Calculated properties

Calculations on rhombohedral ordered HgS<sub>0.6</sub>Se<sub>0.4</sub> (space group R3m) with MACE-MPA-0 (machine-learned potential) (remark: without LO-TO splitting) yield a highest zone-center phonon of 251 cm⁻¹.
With DFT (PBE), we obtain for Sn2SeTe (space group R-3m) (+4.5% shear strain between [1-100] and [0001]) a calculated band gap of 0.00 eV.
With PBEsol+D3, we obtain for trigonal Cd<sub>3</sub>Be<sub>3</sub>SSe<sub>5</sub> (space group P3m1) a hole mass (harmonic mean over directions) of 0.399 m_e.
With DFT (PBEsol), we obtain for HfTi3N2 (space group Amm2) (-0.5% uniaxial strain along [010]) a volume of 12.8 Å³ per atom.